Computed values

Y5N4 in P-3m1, gap: HSE06, wavelength: 275, period: 100, width: 30, height: 150
functional: r²SCAN, with independent particles
n_film(275 nm): 2.28
275 nm k value of the film: 1.15